Compound; Space group; Case; Method; Remark; Result
MgAl2O4 (magnesium aluminate); I41/amd; Sb substitutional on Al, substitution level 1/8; DFT (PBEsol); -; substitution energy 7.05 eV
Mg4NbRh5; P4/mmm; (110) surface, 8.8 Å film; DFT (PBEsol); -; surface energy 1.80 J/m2
SnPb4SSe4; I4/m; (100) face, 14.3 Å thick film; HSE06 hybrid DFT; -; ionization potential 4.60 eV
W2ReO9; Cmmm; neutral Re-on-W antisite, 24-atom cell, from the pure elements; r2SCAN meta-GGA; doubtful: two programs disagree under PBEsol; formation energy 2.75 eV
CrCoS2Br2; P21/m; 2D slab, 2-layer slab; HSE03; -; ionization potential 6.71 eV
SrS2O6 (strontium dithionate); R3; 2D slab, 2-layer slab; HSE06+D3; doubtful: the cells may differ in a second way, such as a distortion that only some of them made, so their differences needn't come from the stated change; calculated band gap 7.21 eV
Sn2KI5; Fmmm; Al substitutional on Sn, substitution level 1/8; DFT (PBEsol); -; "net spin moment of the cell 1 μB; largest spin moment on one atom 0.335 μB"
Pt2CuGa; I4/mmm; (100) surface, 6.0 Å film; MS-PBEl; -; density of states within about 0.2 eV of the Fermi level 0.418 states/eV per atom
Cu4Pt3; I4/mmm; -; r2SCAN+SOC; -; calculated band gap 0.00 eV
AlCu2TeSe2; Cmc21; (100) face, 17.7 Å thick film; HSE06 hybrid DFT; -; work function 5.88 eV
Al2Cu2Pt; P3m1; (11-20) face, 6.1 Å thick film; r2SCAN meta-GGA; -; density of states within about 0.2 eV of the Fermi level 0.387 states/eV per atom
ordered Sn0.2Ge0.8Se0.8Te0.2; R3m; -; DFT (PBEsol); doubtful: the gap is so narrow that the bands may be inverted; hole mass (harmonic mean over directions) 0.186 m_e
RhTaSi; Pnma; Ti substitutional on Ta, substitution level 1/8; HSE06 hybrid DFT; -; substitution energy -0.30 eV
Al4PtCo2Ru; R-3m; (11-20) face, 8.3 Å thick film; r2SCAN meta-GGA; -; work function 4.91 eV
Fe2GeO5; Cmcm; (001) face, 9.4 Å thick film; HSE06 hybrid DFT; doubtful: it includes the strain energy of another functional's geometry; surface energy 1.46 J/m2
BiNiTe; P3m1; -; r2SCAN-L; -; "density of states within about 0.2 eV of the Fermi level 0.421 states/eV per atom; mean Fermi velocity 7.013 10⁵ m/s"
BaGeAs; P-6m2; (11-20) face, 18.3 Å thick film; r2SCAN meta-GGA; -; density of states within about 0.2 eV of the Fermi level 0.248 states/eV per atom
YB6; Pm-3m; Bi substituting for Y, 1 in 8; r2SCAN+SOC; -; density of states within about 0.4 eV of the Fermi level 0.139 states/eV per atom
Au5Hf; Cmmm; (100) face, 13.0 Å thick film; PET-OMat-S (machine-learned potential); -; surface energy 0.91 J/m2
YScAuAg; P4mm; (110) surface, 4.9 Å film; r2SCAN+SOC; -; work function 3.39 eV
ordered Ga0.4Al0.6Sb; I-4m2; neutral Sb vacancy (next to 4 Ga), relative to the pure elements, supercell of 30 atoms; DFT-LDA; doubtful: it includes the strain energy of another functional's geometry; formation energy 3.32 eV
ordered Cd0.375Zn0.625S0.25Te0.75; Cm; neutral S vacancy (next to 1 Cd and 3 Zn), 32-atom supercell; r2SCAN meta-GGA; -; "mean outward shift of the defect site's first shell of neighbours 0.087 Å; largest shift of a host atom 0.832 Å"
CaBa2TeO6; Fm-3m; -; PET-OMAD-S+D3(BJ) (machine-learned potential); -; volume 14.7 Å³/atom
MgLa2TiO6; C2/m; -; rVV10; -; "calculated widest gap near the Fermi level 3.255 eV; calculated gap between filled and empty levels 3.255 eV"
diindium pentatelluride(II); -; 2D slab, 2-layer slab; HSE06+D3(BJ); -; ionization potential 5.49 eV
RuNb3; -; (010)-oriented film, parent-cubic {110} orientation, with a thickness of about 9 Å; r2SCAN meta-GGA; -; work function 4.49 eV
GdFe2; Fd-3m; neutral C interstitial, 24-atom cell; MS-PBEl; -; "density of states within about 0.4 eV of the Fermi level 0.901 states/eV per atom; spin polarisation near the Fermi level -33.36 %; net spin moment of the cell 82.8 μB; largest spin moment on one atom 6.711 μB"
Zn2Cd3MgTe5S; Cm; -; PET-OMat-S (machine-learned potential); -; bulk modulus 38 GPa
Al3In3S2Te4; Cm; -; DFT-LDA; doubtful: it includes the strain energy of another functional's geometry; formation energy -0.41 eV/atom
Ag3FeC6N6; P-31m; B substitutional on C, substitution level 1/12; DFT (PBEsol); -; "density of states within about 0.4 eV of the Fermi level 0.288 states/eV per atom; spin polarisation near the Fermi level -30.76 %; net spin moment of the cell 0.997 μB; largest spin moment on one atom 0.579 μB"
Ti6C2N; P42/mnm; -; DFT (PBEsol); -; "elastic constant C33 411.5 GPa; elastic constant C44 113.8 GPa; Poisson's ratio (Hill average) 0.252; longitudinal speed of sound in a polycrystal 8.761 km/s; transverse speed of sound in a polycrystal 5.047 km/s; elastic Debye temperature 717.7 K"
epsilon-iron; -; substitutional Pt, substitution level 1/36; r2SCAN meta-GGA; -; "lattice constant a 2.534 Å; lattice constant c 4.403 Å; change in volume per atom 24.14 %"